Computed values

MgO in Fm-3m, Nb on Mg's site, charge +1, spin 1, about D4h symmetry, nucleus: O with 6 Mg at 2.08 to 2.11 Å, 4.7 Å from the atom with the most spin, mean of 8 alike / PBEsol on HSE06 geometries / Fermi contact hyperfine coupling a_iso of ¹⁷O: -0.61 MHz / ¹⁷O anisotropic hfi parameter (A∥ − a)/2: -0.17 MHz / ¹⁷O quadrupolar coupling constant C_Q: -0.05 MHz / spin density integrated over the atom's Voronoi cell: 0.001 electrons
monoclinic hafnium(IV) oxide in P2₁/c, C dopant on an O site neighboring a Ta dopant on a Hf site (CO–TaHf), charge -2, spin 1/2, on the O site with 4 Hf at a mean 2.20 Å, about C1 symmetry, nucleus: O with 3 Hf at 2.13 to 2.24 Å and 1 Ta at 2.20 Å, 2.2 Å from the atom with the most spin / PBEsol on HSE06 geometries / Fermi contact hyperfine coupling a_iso of ¹⁷O: 0.57 MHz / ¹⁷O anisotropic hfi parameter (A∥ − a)/2: -4.34 MHz / ¹⁷O quadrupolar coupling constant C_Q: -1.20 MHz / spin density integrated over the atom's Voronoi cell: 0.046 electrons